Calculated properties

Compound; Case; Functional; Remark; Common logarithm of the barrier-crossing frequency per free site, in s⁻¹, from the gas at 1 Torr and 400 °C; Common logarithm of the barrier-crossing frequency per free site, in s⁻¹, from the gas at 1 Torr and 550 °C; Common logarithm of the barrier-crossing frequency per free site, in s⁻¹, from the gas at 1 Torr and 700 °C; log10(k/s⁻¹) from the adsorbed state at 400 °C; log10(k/s⁻¹) from the adsorbed state at 550 °C; log10(k/s⁻¹) from the adsorbed state at 700 °C
InAs(110) clean surface; "reaction Sb(CH3)3(g) → Sb(CH3)2* + CH3* (dissociative adsorption; Sb(CH3)2 goes to the As atom and CH3 to the In atom) at two bonded surface atoms (bare In and bare As), cell cross-section 1.57 nm² parallel to the surface"; transition-state theory on rev-vdW-DF2//r2SCAN+rVV10; "r2SCAN+rVV10 missed its lab check on barriers; a higher saddle may lie on the way"; -7.3; -5.8; -4.7; -0.8; 1.7; 3.4